Computed values

At the GGA-PBEsol level, a (001)-oriented surface of RuCoAl (Cmcm) (8.5 Å thick layer) shows a density of states within about 0.2 eV of the Fermi energy of 1.143 states/eV per atom, a spin polarisation of the electronic states near the Fermi level of -28.00 % and a largest local magnetic moment (spin contribution) of 1.612 Bohr magnetons.
According to HSE06@PBE, GeSiO4 (C2221) has a calculated min. direct gap of 5.944 eV.
At the WC level, a thin film exposing the (010) face of PdIn2 (film thickness ca. 7 Å, Miller indices {100} referred to the underlying tetragonal lattice) (remark: doubtful) shows a density of states within about 0.2 eV of the Fermi energy of 0.350 states/eV per atom.
At the GGA-PBEsol level, a (001)-oriented surface of WCu (Cmme) (8.0 Å thick layer) shows an E_vac − E_F of 5.53 eV.
According to LDA, a (100)-oriented surface of HgTe (I-4m2) (8.8 Å thick layer) has a density of states within about 0.2 eV of the Fermi energy of 0.378 states/eV per atom.
At the GGA-PBEsol level, xenotime-type ScPO4 shows a mean clamped-ion dielectric constant of 3.840, a long-wavelength index of refraction (isotropic average) of 1.960 and a birefringence Δn (n_e − n_o) of 0.140.
According to GGA-PBEsol, C40 TaSi2 has a density of states within about 0.2 eV of the Fermi energy of 0.364 states/eV per atom.
At the GGA-PBEsol level, GaAl2InO6 (Pm) shows a formation energy per atom of -2.41 eV per atom.
At the RPBE level, a (100)-oriented surface of SnGeO4 (P-421m) (6.9 Å thick layer) shows an ionization potential of 7.88 eV.
At the GGA-PBE level, a neutral C interstitial in SnSi7C8 (Pm) (32-atom cell) (remark: doubtful: the moment doesn't fit the electron count, so bands are partly filled on this k-mesh) shows a calculated E_LUMO − E_HOMO of 0.000 eV.
According to GGA-PBE, a 2D sheet of Hf4S3TeSe4 has an average nearest-neighbor distance ⟨d_NN⟩ of 2.615 Å, a geometric thickness (center to center of the outermost atoms) of 3.493 Å, a length of lattice vector a of 3.744 Å, a lattice parameter b of 12.96 Å, an average distance from Se to its 3 nearest neighbors of 2.683 Å and an average distance from Te to its 3 nearest neighbors of 2.905 Å.
At the PET-OMat-S (machine-learned potential) level, a neutral Ni vacancy (site 1 of 2) in CoNi3Si8 (Cmmm) (24-atom cell, from the pure elements) shows a ΔE_f of 2.74 eV.
Measurements on bulk ZnO (wurtzite, P63mc) find a band gap of 3.2 eV. At the HSE06@PBE level, the (001) surface of rock-salt ZnO (Fm-3m) (10.7 Å film) shows a calculated E_g of 2.54 eV.
At the LDA level, Pb5S3Se2 (R-3m) shows a calculated E_g of 0.26 eV.
According to vdW-DF-C09, a 2D sheet of Hf2ZrTiS8 (P2/m) (1 monolayer) has an electron affinity χ of 5.55 eV.
At the PET-OMat-S (machine-learned potential) level, TiMo2NiGe8 (Pm) shows a volume per atom of 16.2 Å³ per atom.
According to HSE06@PBE, a (001)-oriented surface of GeSiN2O (P21) (9.7 Å thick layer) has a calculated min. direct gap of 4.227 eV.
At the GGA-PBEsol level, a 2D sheet of TaS2 (biaxial strain ε_∥ = +4%) shows an E_vac − E_F of 6.06 eV.
At the GGA-PBEsol level, ZnCd3P8 (C222) shows a mass per unit volume of 4.337 g/cm^3, an average nearest-neighbor distance ⟨d_NN⟩ of 2.316 Å, a length of lattice vector a of 10.54 Å, a lattice parameter b of 10.85 Å, a cell parameter along the c axis of 4.357 Å and an average distance from Cd to its 4 nearest neighbors of 2.598 Å.
At the PET-OMAD-S (machine-learned potential) level, Sn3Ge3N8 (Pm) shows a volume per atom of 14.4 Å³ per atom.
According to MACE-MPA-0 (machine-learned potential), the (0001) surface of AuAg3 (P63/mmc) (7.1 Å film) has a γ_surf of 0.67 J/m^2.
According to LDA, a neutral missing Ge atom in GeSb2Se2Te2 (R3m) (28-atom host supercell) (remark: doubtful) has a total spin moment per cell of 0.195 Bohr magnetons and a largest local magnetic moment (spin contribution) of 0.033 Bohr magnetons.
According to HSE06@PBE, Si substituting for Hf (site 1 of 2) in Hf3ZrO8 (I-42m) (1 in 6) has a calculated width of the largest electronic gap close to E_F of 6.107 eV and a calculated E_LUMO − E_HOMO of 6.107 eV.
At the LDA level, Ca4HfSn3O12 (P-1) shows a volume per atom of 12.1 Å³ per atom.